- the reaction N2O* → NO* + N* on Ru(0001) precovered with 1.9 (Cp) per nm², 1.59 nm² cell: RPBE//rev-vdW-DF2 (remark: the clean surface's value is doubtful; the clean surface's cell may differ in width) ΔEa,app (covered − clean), with gas-phase reference states -0.06 eV
- surface reaction SiH(CH3)3_ads → Si(CH3)3_ads + H_ads on Mo(110) with 8.0 × 10¹⁴ cm⁻² of preadsorbed Cl, A = 1.12 nm²: r²SCAN+rVV10//rev-vdW-DF2 (remark: the same calculation in rev-vdW-DF2 missed its lab check on clean surfaces' barriers; the layer rearranges into a higher form than its reference, and a lower one may exist; the clean surface's value is doubtful) ΔEa,app (covered − clean), with gas-phase reference states 0.59 eV
- the reaction H2* + Cl* → HCl* + H* on Si-terminated Mo3Si(110) precovered with 8.9 Cl per nm², 1.35 nm² cell: optB88-vdW//rev-vdW-DF2 (remark: the same calculation in rev-vdW-DF2 missed its lab check on clean surfaces' barriers; the layer rearranges into a higher form than its reference, and a lower one may exist; the barrier may be too low, as DFT didn't follow the whole path; it binds differently on the clean surface) ΔEa,app (covered − clean), with gas-phase reference states 1.46 eV
- Si2H6* → SiH3SiH2* + H* on Cl-precovered, Si-terminated tetragonal WSi2(112) (8.0 Cl/nm²), A = 1.24 nm²: RPBE//rev-vdW-DF2 (remark: the layer has a lower arrangement that the search missed; the saddle has no imaginary mode on a rigid slab; the surface itself rearranges; may include a further rebuilding of the surface; it binds differently on the clean surface) ΔEa,app (covered − clean), with gas-phase reference states 1.13 eV
- Rh(acac)3* → Rh(acac)2* + acac* step on rhodium (111) bearing 3.2 adsorbed C2H5 per nm², 1.57 nm² cell, acac: acetylacetonate: optB88-vdW//rev-vdW-DF2 (remark: the same calculation in rev-vdW-DF2 missed its lab check on clean surfaces' barriers; DFT didn't follow the whole path; the clean surface's value is doubtful) ΔEa,app (covered − clean), with gas-phase reference states 1.43 eV
- CH3OH* → CH3O* + H* on Ir(111) precovered with 2.9 CH2CHCH2/nm², A = 1.03 nm²: RPBE//rev-vdW-DF2 (remark: it binds differently on the clean surface) ΔEa,app (covered − clean), with gas-phase reference states 0.32 eV